First-principles data

CsLi₂Bi (Pmmn) / PBEsol / mean atomic volume: 32 Å3/atom
Sn₂CGe (P6₃mc) / PET-MAD-S 1.6 (machine-learned potential) / stiffness matrix element C44: 32.17 GPa / polycrystalline Poisson's ratio ν (Hill average): 0.278 / estimated Vickers hardness (empirical correlation): 5.637 GPa / polycrystalline longitudinal sound velocity: 4.456 km s⁻¹ / aggregate shear-wave velocity V_S: 2.472 km s⁻¹ / elastic Debye temperature θ_D: 293.1 K
PdPtAg₁₀ (C2/m) / EAM (force field) / mean atomic volume: 16 Å3/atom
RbHS (Cmc21), at 3 GPa / PBEsol / mean atomic volume: 21 Å3/atom
CuAuSn (I4mm) / HISS (remark: doubtful) / ⟨v_F⟩: 12.89 10⁵ m/s
RbCaH₂F (P4/mmm) / N12 / lowest Γ-point phonon frequency excluding acoustic modes (imaginary reported as negative): 66.60 1/cm / mean high-frequency relative permittivity: 2.748 / orientationally averaged refractive index in the long-wavelength limit: 1.658 / optical anisotropy Δn (n_e − n_o): -0.046
Cd3Se2Te (P3m1), +1.5% biaxial strain in the (0001) plane / PBEsol / energy relative to the unstrained structure: 3.215 meV per atom / direction-averaged in-plane stress σ_ip (positive for tension): 1.129 GPa
CsAg2Bi (Pmmn) / PET-MAD-S 1.6 (machine-learned potential) / elastic Debye temperature θ_D: 115.0 K
VZn₂Ga (P4/mmm) / r²SCAN / mean density of states in a window of roughly ±0.2 eV centred on E_F: 0.296 states/eV per atom / ⟨v_F⟩: 4.946 10⁵ m/s / direction-averaged Drude plasma frequency: 4.156 eV / basal-plane Drude plasma energy ħω_p: 4.209 eV / ω_p ∥ c: 4.046 eV / ρ_0λ averaged over transport directions: 17.43 10⁻¹⁶ Ω m²
LiTaO₂ (P6₃/mmc) / HSE06 / theoretical direct band gap: 2.702 eV
YTeH (P6₃/mmc) / LDA / hole effective mass (harmonic mean over directions): 0.201 m_0
InGa₄Al₃As₈ (R3m) / HSE06 / electron effective mass: 0.08 m_0
CaMgZn₂Ga (I4̄m2) / PET-MAD-S 1.6 (machine-learned potential) / mean atomic volume: 20 Å3/atom
NbAg₄ (I4/m) / r²SCAN / mean density of states in a window of roughly ±0.2 eV centred on E_F: 0.908 states/eV per atom
B2 AuMg (Pm3̄m), +2.25% biaxial strain in (001), no Poisson relaxation / AM05 / mean density of states in a window of roughly ±0.2 eV centred on E_F: 0.291 states/eV per atom / ⟨v_F⟩: 13.27 10⁵ m/s
GaO (Immm), at 4 GPa / r²SCAN / a: 3.232 Å / lattice parameter b: 3.951 Å / unit-cell edge length c: 8.138 Å / density: 5.479 g/cm³ / average nearest-neighbor distance ⟨d_NN⟩: 1.940 Å / minimum first-shell distance around O: 1.940 Å
rhombohedral Al4C3 (R-3m), -1.5% uniaxial strain along [1-100] / r²SCAN / theoretical direct band gap: 2.357 eV
GaGe₃C₃N (Pm) / r²SCAN / static dielectric constant: 11
ordered InP₀.₇₅As₀.₂₅ (P4̄3m) / r²SCAN / lowest Γ-point phonon frequency excluding acoustic modes (imaginary reported as negative): 62.74 1/cm / Tr(κ_L)/3 at 300 K: 44.74 W/m-K / mean phonon thermal conductivity κ_ph at 300 K, excluding phonon-isotope scattering: 44.96 W/m-K
NbRuPdCu (Pmmm) / vdW-DF2 / mean density of states in a window of roughly ±0.2 eV centred on E_F: 0.376 states/eV per atom / ⟨v_F⟩: 3.853 10⁵ m/s
CsKClI (R3m) / PBEsol / static dielectric constant: 6
Al3NAs2 (I-4m2), +1.5% uniaxial strain along [110], other dimensions held / AM05 / theoretical band-gap energy: 0.3 eV
Ta₂VRh (P4/mmm) / LDA / ΔH_f: -0.3 eV atom⁻¹
BaAuNiAs₂ (I4̄m2) / PBEsol / ΔH_f: -0.5 eV atom⁻¹